With r2SCAN meta-GGA, we obtain for a neutral O vacancy in CaAl2O4 [P21] (O-rich) a formation energy of 6.45 eV.

With r2SCAN meta-GGA, we obtain for a (010) slab of ZrHf5N3 [C2/m] a surface energy per unit area of 2.34 J m-2.

With r2SCAN+rVV10, we obtain for LiInSnO4 [Imma] a magnetic moment of 0.00 Bohr magnetons per atom.

With r2SCAN meta-GGA, we obtain for Ni47Ge16P [I4/mmm] a crystallographic density Dx of 9.27 g/cm3, a ΔE vs. competing phases of 33 meV per atom, a cohesion energy of 4.67 eV per atom and a Fermi-level density of states of 0.34 per eV per atom.

Calculations on Pt3Co [Pm-3m] with r2SCAN+rVV10 yield a crystallographic density Dx of 18.66 g/cm3, a ΔE vs. competing phases of -2 meV per atom, a cohesion energy of 5.97 eV per atom and a Fermi-level density of states of 0.79 per eV per atom.

Calculations on Zr3GeAs5 [Pm] with r2SCAN meta-GGA yield a compression modulus of 117 GPa.

Calculations on Co5BiCa24O36 [P-3] with r2SCAN+U yield a heat of formation of -2.68 eV per atom.

With r2SCAN+rVV10, Reuss's bound at 300 K, we obtain for SnAs2 [Pa-3] a bulk modulus in the Reuss approximation at T = 300 K from the r2SCAN meta-GGA of 61.2 GPa.

With r2SCAN+rVV10, we obtain for TaTiN2 [P4/mmm] a magnetic moment of 0.00 Bohr magnetons per atom.

With a fit to the RPA's screening (on r2SCAN's bands), we obtain for CaGe3S4 [Pm] a range-separation parameter μ of 1.26 Å⁻¹.

With HSE06 hybrid DFT, we obtain for Ga2Sr3O6 [R3] a theoretical smallest direct gap of 4.55 eV and a theoretical band gap with SOC of 4.54 eV.

With r2SCAN meta-GGA, we obtain for GaCrB2O6 [R-3] a shear modulus of elasticity of 123 GPa and a tensile modulus of 309 GPa.

With r2SCAN0, we obtain for MoY7Lu8O24 [P-3m1] a crystallographic density Dx of 7.25 g/cm3 and a ΔE vs. competing phases of 111 meV per atom.

Calculations on WSc2Ba3O9 [P-3m1] with r2SCAN meta-GGA yield a heat of formation of -3.33 eV per atom.

With r2SCAN+rVV10, we obtain for the (110) surface of Zn3Ta2O8 [C2/c] a semi-local DFT electron affinity (EA) of 3.45 eV and an ionization potential (semilocal DFT) of 7.72 eV.

Calculations on chalcopyrite ZnSiP2 [I-42d] (no spin) with HSEsol yield a theoretical energy band gap of 1.87 eV. In the lab, ZnSiP2 (chalcopyrite, I-42d) shows a band gap of 2.1 eV.

Calculations on GaGe2Sb [R3m] with r2SCAN+rVV10 yield a theoretical energy band gap of 0.00 eV.

Calculations on ordered Zr0.5Ti0.5S2 [P-3m1] with HSE06+D3 yield a heat of formation of -1.58 eV per atom.

With r2SCAN meta-GGA, we obtain for YPt8 [I4/mmm] a V/N of 16.1 Å³ per atom.

With r2SCAN meta-GGA, we obtain for a (100) slab of V2AgO6 [P-1] a WF of 6.64 eV.

Calculations on AgCu2Y2 [Cmmm] with r2SCAN meta-GGA yield a heat of formation of -0.27 eV per atom.

Calculations on HfNiBi [Pmma] with r2SCAN meta-GGA yield a crystal elongation from the Wulff construction of 1.14, a flatness of the Wulff construction of 12.84, a proportion of the equilibrium particle surface occupied by the dominant facet type of 87 %, an average surface energy of the equilibrium crystal shape of 0.214 J m-2 and a Wadell sphericity of the Wulff polyhedron of 0.38.

With r2SCAN meta-GGA, we obtain for scandium oxyorthosilicate [C2/c] a V/N of 12.1 Å³ per atom.

With r2SCAN meta-GGA, we obtain for a (12-35) slab of Cd3Au2 [R-3m] a surface energy per unit area of 0.70 J m-2.

Calculations on Cd2Mg2Te3Se [C2] with HSE06 hybrid DFT yield a theoretical energy band gap of 2.31 eV.

With r2SCAN+rVV10, we obtain for Sn2ZnCdAs4 [I-4] a crystal elongation from the Wulff construction of 1.053, a flatness of the Wulff construction of 1, a proportion of the equilibrium particle surface occupied by the dominant facet type of 25 %, an average surface energy of the equilibrium crystal shape of 0.77 J m-2, a 5 nm particle formation energy of -0.052 eV per atom and a Wadell sphericity of the Wulff polyhedron of 0.97.

Calculations on the (10-10) surface of MnPd3Ge2 [P-62m] with r2SCAN meta-GGA yield a surface energy per unit area of 1.40 J m-2.

Calculations on a (001) slab of AgZrMg [P4/nmm] with r2SCAN meta-GGA yield a WF of 3.78 eV.

Calculations on Lu2Si2O7 [P43212] with r2SCAN meta-GGA yield a heat of formation of -3.48 eV per atom.

Calculations on Sr4Se3 [R-3m] with r2SCAN+rVV10 yield a compression modulus of 35 GPa.

Calculations on In6Cd3Mg2 [P-1] with r2SCAN meta-GGA yield a shear modulus of elasticity of 5 GPa and a tensile modulus of 13 GPa.

With r2SCAN meta-GGA, we obtain for a (001) slab of BeW2B [Amm2] a surface energy per unit area of 3.08 J m-2.